Calculated properties

## dissociation of adsorbed CH₂C(C)CH into adsorbed CH₂CC and CH on the (101) surface of θ-CuAl₂, Al/Cu-terminated
harmonic transition-state theory on optB88-vdW//rev-vdW-DF2 results
remark: the same calculation in rev-vdW-DF2 missed its lab check on barriers
log10(k_f/s⁻¹) at 200 °C: -1.9
log10(k_f/s⁻¹) at 300 °C: 0.8
log10(k_f/s⁻¹) at 400 °C: 2.7
lg(k_rev/s⁻¹) at 300 °C, site-normalised, unit coverages: 5.6

## H₂O* → OH* + H* on Ru(0001) precovered with 2.9 CH₂CHCH₂/nm², 1.02 nm² cell
harmonic transition-state theory on rev-vdW-DF2 results
remark: this method missed its lab check on clean surfaces' barriers
log10(k_f/s⁻¹) at 200 °C: 8.1
log10(k_f/s⁻¹) at 300 °C: 8.8
log10(k_f/s⁻¹) at 400 °C: 9.4
lg(k_rev/s⁻¹) at 300 °C, site-normalised, unit coverages: 3.7

## HCOOH* → COOH* + H* on Mo(110) precovered with 1.7 C₆H₆/nm², 1.75 nm² cell
harmonic transition-state theory on optB88-vdW//rev-vdW-DF2 results
remark: the same calculation in rev-vdW-DF2 missed its lab check on clean surfaces' barriers; the barrier may be too high, as the path starts above the reactants' lowest state
log10(k_f/s⁻¹) at 200 °C: 10.3
log10(k_f/s⁻¹) at 300 °C: 10.9
log10(k_f/s⁻¹) at 400 °C: 11.3
lg(k_rev/s⁻¹) at 300 °C, site-normalised, unit coverages: 5.4

## Al(N(CH₃)₂)F₂* → AlF₂* + N(CH₃)₂* on the Al-terminated NiAl(100) surface
harmonic transition-state theory on rev-vdW-DF2 results
remark: this method missed its lab check on barriers
log10(k_f/s⁻¹) at 200 °C: 5.1
log10(k_f/s⁻¹) at 300 °C: 6.6
log10(k_f/s⁻¹) at 400 °C: 7.7
lg(k_rev/s⁻¹) at 300 °C, site-normalised, unit coverages: 8.4
log10 of the fraction of gas-phase collisions with the surface that lead to reaction at 300 °C: 0.0

## reaction Ir(Me-amd)(CO)2* → Ir(CO)2* + Me-amd* on Ir(111) precovered with 15.5 Zn per nm², 1.61 nm² cell, Me-amd: N,N'-dimethylacetamidinate
harmonic transition-state theory on optB88-vdW//rev-vdW-DF2 results
remark: the same calculation in rev-vdW-DF2 missed its lab check on clean surfaces' barriers; DFT didn't follow the whole path; may be too fast, as any rise to the separated fragments isn't counted
log10(k_f/s⁻¹) at 200 °C: 8.8
log10(k_f/s⁻¹) at 300 °C: 9.5
log10(k_f/s⁻¹) at 400 °C: 10.0
log10 of the fraction of gas-phase collisions with the surface that lead to reaction at 300 °C: 0.0

## decomposition of chemisorbed or physisorbed CHCCHCC to surface-bound CCCHCC and H on Al/Ru-terminated RuAl(110)
harmonic transition-state theory on r²SCAN+rVV10//rev-vdW-DF2 results
remark: the same calculation in rev-vdW-DF2 missed its lab check on barriers; the slab's lower magnetic state isn't used
log10(k_f/s⁻¹) at 200 °C: 4.7
log10(k_f/s⁻¹) at 300 °C: 6.2
log10(k_f/s⁻¹) at 400 °C: 7.3
lg(k_rev/s⁻¹) at 300 °C, site-normalised, unit coverages: 6.8

## decomposition of SiH₃CH₃* to CH₃* + SiH₃* on C54-structured TiSi₂(111) with Si termination and a precoverage of 8.8 Br/nm², 1.36 nm² cell
harmonic transition-state theory on rev-vdW-DF2 results
remark: this method missed its lab check on clean surfaces' barriers; the surface itself rearranges; an adsorbed state may be short-lived; the layer has a lower arrangement that the search missed; the search may have missed a lower arrangement of the layer; may include a further rebuilding of the surface; the layer is metastable; only an estimate, as no saddle converged
log10(k_f/s⁻¹) at 200 °C: -13.2
log10(k_f/s⁻¹) at 300 °C: -9.3
log10(k_f/s⁻¹) at 400 °C: -6.5

## H stripping from AlH(N(CH₃)₂)* to Al(N(CH₃)₂)* + H* on Ni₂Al₃(101̄1) terminated by Al
harmonic transition-state theory on optB88-vdW//rev-vdW-DF2 results
remark: the same calculation in rev-vdW-DF2 missed its lab check on barriers; an earlier saddle may be higher
log10(k_f/s⁻¹) at 200 °C: 7.8
log10(k_f/s⁻¹) at 300 °C: 8.7
log10(k_f/s⁻¹) at 400 °C: 9.4
lg(k_rev/s⁻¹) at 300 °C, site-normalised, unit coverages: 9.4

## step CHCHCHCHCHCCHCH* → CHCHCHCHCCHCH* + CH* on the (001) surface of η2-CuAl (b < c < a) with Al/Cu termination
harmonic transition-state theory on r²SCAN+rVV10//rev-vdW-DF2 results
remark: the same calculation in rev-vdW-DF2 missed its lab check on barriers
log10(k_f/s⁻¹) at 200 °C: -1.0
log10(k_f/s⁻¹) at 300 °C: 1.4
log10(k_f/s⁻¹) at 400 °C: 3.1
lg(k_rev/s⁻¹) at 300 °C, site-normalised, unit coverages: 2.8

## Si₃H₈* → SiH₃SiHSiH₃* + H* on F-precovered, Si-terminated NbSi₂(101̄2) (16.3 F/nm²), 1.53 nm² cell
harmonic transition-state theory on r²SCAN+rVV10//rev-vdW-DF2 results
remark: the same calculation in rev-vdW-DF2 missed its lab check on clean surfaces' barriers; the surface itself rearranges; the layer rearranges into a lower form than its reference; it may split as it lands; the layer has a lower arrangement that the search missed; counts from the reactant's rearranged layer; may include a further rebuilding of the surface
log10(k_f/s⁻¹) at 200 °C: 2.7
log10(k_f/s⁻¹) at 300 °C: 4.4
log10(k_f/s⁻¹) at 400 °C: 5.6

## SiHSiH_ad → 2 SiH_ad on Rh(100)
harmonic transition-state theory on optB88-vdW//rev-vdW-DF2 results
remark: the same calculation in rev-vdW-DF2 missed its lab check on barriers; an adsorbate has partly split
log10(k_f/s⁻¹) at 200 °C: 1.9
log10(k_f/s⁻¹) at 300 °C: 3.8
log10(k_f/s⁻¹) at 400 °C: 5.2

## SiH₂I₂* → SiHI₂* + H*, Co/Si-terminated CoSi(100), 3.2 Me-amd nm⁻² precoverage, 1.56 nm² cell, Me-amd: N,N'-dimethylacetamidinate
harmonic transition-state theory on rev-vdW-DF2 results
remark: this method missed its lab check on clean surfaces' barriers; it may split as it lands; the layer has a lower arrangement that the search missed; the barrier may be too low, as DFT didn't follow the whole path
log10(k_f/s⁻¹) at 200 °C: 7.5
log10(k_f/s⁻¹) at 300 °C: 8.3
log10(k_f/s⁻¹) at 400 °C: 8.9

## reaction Hf(MeCp)2(NH)* + H* → Hf(MeCp)(NH)* + MeCpH* on Hf/N-terminated HfN(100), MeCpH: 1-methylcyclopentadiene
harmonic transition-state theory on RPBE//rev-vdW-DF2 results
remark: an adsorbate's ring lies on the surface, and has nearly left its metal; the barrier may be far too high, as the path may not begin at the reactant's lowest pose; only an estimate, as no saddle converged
log10 of the site-normalized forward rate constant in s⁻¹ at unit coverages, 200 °C: -3.9
log10 of the site-normalized forward rate constant in s⁻¹ at unit coverages, 300 °C: -0.9
log10 of the site-normalized forward rate constant in s⁻¹ at unit coverages, 400 °C: 1.2

## reaction Mo(N(CH3)2)4* → Mo(N(CH3)2)3* + N(CH3)2* on Mo/Si-terminated tetragonal MoSi2(110)
harmonic transition-state theory on RPBE//rev-vdW-DF2 results
log10(k_f/s⁻¹) at 200 °C: 9.2
log10(k_f/s⁻¹) at 300 °C: 10.3
log10(k_f/s⁻¹) at 400 °C: 11.1
lg(k_rev/s⁻¹) at 300 °C, site-normalised, unit coverages: -3.4
log10 of the fraction of gas-phase collisions with the surface that lead to reaction at 300 °C: -8.9

## reaction ZrCl₄* + AlCl₃* → AlCl₄* + ZrCl₃* on Al-terminated D023-ZrAl₃(110)
harmonic transition-state theory on r²SCAN+rVV10//rev-vdW-DF2 results
remark: the same calculation in rev-vdW-DF2 missed its lab check on barriers; a much lower path may exist; further bonds break past the saddle
log10 of the site-normalized forward rate constant in s⁻¹ at unit coverages, 200 °C: -9.3
log10 of the site-normalized forward rate constant in s⁻¹ at unit coverages, 300 °C: -5.5
log10 of the site-normalized forward rate constant in s⁻¹ at unit coverages, 400 °C: -2.8
lg(k_rev/s⁻¹) at 300 °C, site-normalised, unit coverages: 3.0

## dissociation of adsorbed SiBrCH₃ to adsorbed CH₃ and SiBr on Si-terminated HfSi(210) (lattice constants b < c < a)
harmonic transition-state theory on r²SCAN+rVV10//rev-vdW-DF2 results
remark: the same calculation in rev-vdW-DF2 missed its lab check on barriers
log10(k_f/s⁻¹) at 200 °C: -1.9
log10(k_f/s⁻¹) at 300 °C: 0.7
log10(k_f/s⁻¹) at 400 °C: 2.5
lg(k_rev/s⁻¹) at 300 °C, site-normalised, unit coverages: 8.5